Within r2SCAN, AuPd2Zn9 [P4/mmm, no. 123] is found to have a reflectivity at 450 nm of 65 %, a reflectivity at 550 nm of 69 %, a reflectivity at 633 nm of 72 % and a reflectivity at 650 nm of 73 %.
Within r2SCAN, Co4ScTi3 [P4/mmm, no. 123] is found to have a reflectivity at 450 nm of 55 %, a reflectivity at 550 nm of 50 %, a reflectivity at 633 nm of 48 % and a reflectivity at 650 nm of 48 %.
Within r2SCAN, MnPdZr2 [P4/mmm, no. 123] is found to have a reflectivity at 450 nm of 48 %, a reflectivity at 550 nm of 56 %, a reflectivity at 633 nm of 59 % and a reflectivity at 650 nm of 60 %.
Within r2SCAN, AgAu7In2Sb2 [C2/m, no. 12] is found to have a reflectivity at 450 nm of 70 %, a reflectivity at 550 nm of 78 %, a reflectivity at 633 nm of 81 % and a reflectivity at 650 nm of 81 %.
Ac3Bi2Te [Immm, no. 71] was studied in r2SCAN+rVV10, where its reflectivity at 450 nm equals 35 %, its reflectivity at 550 nm equals 33 %, its reflectivity at 633 nm equals 32 % and its reflectivity at 650 nm equals 32 %.
Within r2SCAN+rVV10, AuLa6Se5 [C2/m, no. 12] is found to have a reflectivity at 450 nm of 22 %, a reflectivity at 550 nm of 19 %, a reflectivity at 633 nm of 45 % and a reflectivity at 650 nm of 48 %.
AsMnPt5 [P4/mmm, no. 123] was studied in r2SCAN, where its reflectivity at 450 nm equals 60 %, its reflectivity at 550 nm equals 62 %, its reflectivity at 633 nm equals 63 % and its reflectivity at 650 nm equals 63 %.
Within r2SCAN, Ir5NiRh4 [P4/mmm, no. 123] is found to have a reflectivity at 450 nm of 77 %, a reflectivity at 550 nm of 79 %, a reflectivity at 633 nm of 78 % and a reflectivity at 650 nm of 79 %.
Mg3SrZn2 [P6/mmm, no. 191] was studied in r2SCAN, where its reflectivity at 450 nm equals 72 %, its reflectivity at 550 nm equals 73 %, its reflectivity at 633 nm equals 79 % and its reflectivity at 650 nm equals 80 %.
IrS6Ti3 [R-3, no. 148] was studied in r2SCAN, where its reflectivity at 450 nm equals 33 %, its reflectivity at 550 nm equals 34 %, its reflectivity at 633 nm equals 43 % and its reflectivity at 650 nm equals 43 %.
AuBa2In2 [Amm2, no. 38] was studied in r2SCAN, where its reflectivity at 450 nm equals 44 %, its reflectivity at 550 nm equals 47 %, its reflectivity at 633 nm equals 49 % and its reflectivity at 650 nm equals 50 %.
Mg4PdSn [C2/c, no. 15] was studied in r2SCAN, where its reflectivity at 450 nm equals 69 %, its reflectivity at 550 nm equals 68 %, its reflectivity at 633 nm equals 69 % and its reflectivity at 650 nm equals 69 %.